Computed values

O-doped Σ13 (31-40)[0001] symmetric tilt grain boundary in hcp Ru, A = 0.83 nm² per solute by GGA-PBEsol (remark: the same calculation in r2SCAN missed its lab check) => E<sub>seg</sub> at the most stable segregation site, relative to an interstitial site in bulk Ru (negative if bound) -1.99 eV